{"formula": "defect chalcopyrite HgIn2Te4", "sg": "I-4", "xc": "r2SCAN+rVV10", "In–Te nearest-neighbor distance [Å]": 2.80, "Hg–Te nearest-neighbor distance [Å]": 2.84}
{"formula": "hexagonal Rh₆SrSiAs₃", "sg": "P6̄m2", "xc": "DFT (r2SCAN)", "superconducting critical temperature Tc at μ* = 0.10 [K]": 0.46, "superconducting critical temperature Tc at μ* = 0.16 [K]": 0.00}